DFT results

Compound  Space group  Method  Result
CaPd2Zn2  I4/mmm, no. 139  r2SCAN meta-GGA  unscreened Drude ħω_p 4.83 eV; minimum unscreened plasma energy over polarizations 4.53 eV; energy of the lowest plasmon mode 9.68 eV; Q_LSP (−ε′/ε″) at 633 nm 0.87; absorptance averaged over the solar spectrum in the opaque limit 30 %; luminous transmittance T_lum for a 10 nm thin film 35 %
ZrRhZn  P-62m, no. 189  r2SCAN meta-GGA  unscreened Drude ħω_p 3.12 eV; minimum unscreened plasma energy over polarizations 2.83 eV; energy of the lowest plasmon mode 13.76 eV; absorptance averaged over the solar spectrum in the opaque limit 41 %; luminous transmittance T_lum for a 10 nm thin film 22 %; spectral width of the indefinite-permittivity range 0.00 eV
Hf2RuAu  P4/mmm, no. 123  r2SCAN meta-GGA  unscreened Drude ħω_p 5.03 eV; minimum unscreened plasma energy over polarizations 4.71 eV; energy of the lowest plasmon mode 12.55 eV; Q_LSP (−ε′/ε″) at 633 nm 0.19; absorptance averaged over the solar spectrum in the opaque limit 43 %; luminous transmittance T_lum for a 10 nm thin film 35 %
WPd2Pt3  Cmmm, no. 65  r2SCAN meta-GGA  unscreened Drude ħω_p 4.13 eV; minimum unscreened plasma energy over polarizations 3.60 eV; absorptance averaged over the solar spectrum in the opaque limit 34 %; luminous transmittance T_lum for a 10 nm thin film 9 %; spectral width of the indefinite-permittivity range 0.00 eV; avg. Im ε_inter for λ from 800 to 2500 nm 56
Zr4RhAg  Cmmm, no. 65  r2SCAN meta-GGA  unscreened Drude ħω_p 3.43 eV; minimum unscreened plasma energy over polarizations 3.33 eV; energy of the lowest plasmon mode 14.78 eV; Q_LSP (−ε′/ε″) at 633 nm 0.16; absorptance averaged over the solar spectrum in the opaque limit 38 %; luminous transmittance T_lum for a 10 nm thin film 18 %
BaYPt2Ga2  P-3m1, no. 164  r2SCAN meta-GGA  unscreened Drude ħω_p 4.48 eV; minimum unscreened plasma energy over polarizations 2.21 eV; energy of the lowest plasmon mode 11.96 eV; Q_LSP (−ε′/ε″) at 633 nm 0.55; absorptance averaged over the solar spectrum in the opaque limit 40 %; luminous transmittance T_lum for a 10 nm thin film 42 %
MgPt6Bi  P4/mmm  r2SCAN meta-GGA  unscreened Drude ħω_p 3.30 eV; minimum unscreened plasma energy over polarizations 3.24 eV; energy of the lowest plasmon mode 21.37 eV; absorptance averaged over the solar spectrum in the opaque limit 39 %; luminous transmittance T_lum for a 10 nm thin film 13 %; spectral width of the indefinite-permittivity range 0.00 eV
Cr2NiIr  P4/mmm, no. 123  r2SCAN meta-GGA  unscreened Drude ħω_p 5.24 eV; minimum unscreened plasma energy over polarizations 4.99 eV; energy of the lowest plasmon mode 11.89 eV; absorptance averaged over the solar spectrum in the opaque limit 36 %; luminous transmittance T_lum for a 10 nm thin film 9 %; spectral width of the indefinite-permittivity range 0.00 eV
Y5CoRh4  P4/mmm, no. 123  r2SCAN meta-GGA  unscreened Drude ħω_p 3.63 eV; minimum unscreened plasma energy over polarizations 3.57 eV; energy of the lowest plasmon mode 10.48 eV; Q_LSP (−ε′/ε″) at 633 nm 0.35; absorptance averaged over the solar spectrum in the opaque limit 42 %; luminous transmittance T_lum for a 10 nm thin film 41 %
PdZrTe3  P2_1/m, no. 11  r2SCAN+rVV10  unscreened Drude ħω_p 2.96 eV; minimum unscreened plasma energy over polarizations 1.77 eV; energy of the lowest plasmon mode 17.01 eV; absorptance averaged over the solar spectrum in the opaque limit 53 %; luminous transmittance T_lum for a 10 nm thin film 35 %; spectral width of the indefinite-permittivity range 0.00 eV
ε-Cu15Si4  -  r2SCAN meta-GGA  unscreened Drude ħω_p 4.22 eV; Q_LSP (−ε′/ε″) at 633 nm 0.29; absorptance averaged over the solar spectrum in the opaque limit 34 %; luminous transmittance T_lum for a 10 nm thin film 27 %; avg. Im ε_inter for λ from 800 to 2500 nm 52
Dy3Ir3Ga8  Immm, no. 71  r2SCAN meta-GGA  unscreened Drude ħω_p 2.96 eV; minimum unscreened plasma energy over polarizations 2.19 eV; energy of the lowest plasmon mode 14.63 eV; absorptance averaged over the solar spectrum in the opaque limit 46 %; luminous transmittance T_lum for a 10 nm thin film 23 %; spectral width of the indefinite-permittivity range 0.00 eV
Ni4AgZn5  P4/mmm, no. 123  r2SCAN meta-GGA  unscreened Drude ħω_p 6.34 eV; minimum unscreened plasma energy over polarizations 5.83 eV; energy of the lowest plasmon mode 12.49 eV; Q_LSP (−ε′/ε″) at 633 nm 0.73; absorptance averaged over the solar spectrum in the opaque limit 35 %; luminous transmittance T_lum for a 10 nm thin film 38 %
Au4InGeSb2  Fmmm, no. 69  r2SCAN meta-GGA  unscreened Drude ħω_p 8.61 eV; minimum unscreened plasma energy over polarizations 8.20 eV; energy of the lowest plasmon mode 10.08 eV; Q_LSP (−ε′/ε″) at 633 nm 0.88; absorptance averaged over the solar spectrum in the opaque limit 16 %; luminous transmittance T_lum for a 10 nm thin film 14 %
Hf2Zr  I4/mmm  r2SCAN meta-GGA  unscreened Drude ħω_p 5.57 eV; minimum unscreened plasma energy over polarizations 5.00 eV; energy of the lowest plasmon mode 16.66 eV; Q_LSP (−ε′/ε″) at 633 nm 0.40; absorptance averaged over the solar spectrum in the opaque limit 38 %; luminous transmittance T_lum for a 10 nm thin film 30 %
Zr3RuCu  Cmcm, no. 63  r2SCAN meta-GGA  unscreened Drude ħω_p 2.97 eV; minimum unscreened plasma energy over polarizations 2.69 eV; energy of the lowest plasmon mode 15.24 eV; Q_LSP (−ε′/ε″) at 633 nm 0.10; absorptance averaged over the solar spectrum in the opaque limit 39 %; luminous transmittance T_lum for a 10 nm thin film 21 %